DFT results

| Crystal | Symmetry | Case | Method | Remark | Result |
|---|---|---|---|---|---|
| aluminum nitride | - | complex formed by substitutional Be on the Al site and substitutional O on the N site (BeAl–ON), charge 0, atom: Al with 1 O at 1.84 Å and 3 N at 1.87 to 1.88 Å, 1.8 Å from the defect | r2SCAN ΔSCF | such values missed their lab check, which had only other elements | core-level Al 2p binding-energy shift (relative to the perfect crystal) 0.48 eV; initial-state part of the Al 2p shift (relative to the perfect crystal) 0.39 eV; final-state (screening) part of the Al 2p shift (relative to the perfect crystal) 0.09 eV |
| bulk solid CoF2 | P42/mnm | etch reaction CoF2(s) + 2 HCl(g) → CoCl2(g) + 2 HF(g) | RPBE//r2SCAN+rVV10 | only r2SCAN+rVV10 has a lab check's verdict | overall reaction energy per atom removed 0.53 eV |
| clean (010)-oriented β-Ga2O3 surface | - | etch step *OH + *OH → *O + H2O(g) (H2O forming from OH and a neighbouring OH; once the site has reacted with 2 HCl), 1.37 nm² supercell | HSE06-D3(BJ)//r2SCAN+rVV10 | not checked against measurements; the initial surface may have a lower form; the surface is metastable, as it has a lower form | reaction energy (to the separated products) 2.44 eV; reaction energy (to the adsorbed products, before desorption) 1.06 eV |
| polar orthorhombic (Pca21) HfO2 with Sc on 12.5% of the cation sites and Mo on 6.25% of the cation sites | - | unstressed, disorder represented by a single Hf26Sc4Mo2O64 quasirandom cell | DFT (LDA) | - | mean static permittivity (at fixed strain) 22.9; static permittivity along the long axis a (at fixed strain) 19.9; static permittivity along b (at fixed strain) 25.4; static permittivity along the polar axis c (at fixed strain) 23.4 |
| baddeleyite-type hafnium oxide | - | complex formed by substitutional Al on the Hf site and an O vacancy (AlHf–VO), 3-fold Hf-coordinated O site, mean distance 2.08 Å, total magnetic moment 1 μB for q = +2 and 0 μB for q = +1, metastable configuration for q = +1 | DFT-HSE06 | the host also self-traps holes; such barriers missed their lab check, and real ones can be far lower | classical capture barrier from the configuration-coordinate curves (hole capture at charge +1) 0.14 eV |
| HfZrO4 | Pc | La on Zr's site next to a vacancy of O, an ordered alloy, in its lowest form at each charge | DFT-HSE06 | the supercell may bias an open shell's anisotropy; not checked against measurements | transition level above the valence band top at a hydrostatic volume change of -1.5% (+1/0) 3.952 eV; transition level above the valence band top at a hydrostatic volume change of +1.5% (+1/0) 3.947 eV; transition level above the valence band top at -2% biaxial strain in the (001) plane (+1/0) 3.997 eV; transition level above the valence band top at +2% biaxial strain in the (001) plane (+1/0) 3.923 eV; transition level above the valence band top at -1% strain under uniaxial stress along [100] (+1/0) 3.915 eV; transition level above the valence band top at +1% strain under uniaxial stress along [100] (+1/0) 3.974 eV |
| neutral aqueous hydrolysis of Zr(OH)F2–OZr(OH)3 (a cluster mimicking ZrO2) at the Zr–O bond | - | hydrolyzed in pure water, 3 more waters included explicitly | PBE0-D3(BJ)/SMD//B3LYP-D4 | this method missed its lab check; the metal has fewer neighbors than in many solids, so may react far more easily than its film; the metal may hold too few waters; ωB97M-V's barriers on metals are below measured ones; forms with a further bridge, which can be much lower, were left out | Gibbs energy barrier at 25 °C (largest rise from the reactants or any minimum reached first) 45.7 kJ/mol; log10 of the Eyring rate per bond in s⁻¹ (25 °C, in pure water) 4.8 |
| bare Ru(0001) | - | band of the twist of CH2 bonded to three Ru (mixed with the antisymmetric Ru-C stretch of CH2 bonded to three Ru; one mode per cell) at the reacting site after the step Me* → CH2* + H* (earlier: Me is adsorbed alone), 1.0 nm² cell | rev-vdW-DF2 | not checked against measurements; the product may have lower forms | infrared intensity (per cell, field normal to the surface) 0.0 km/mol |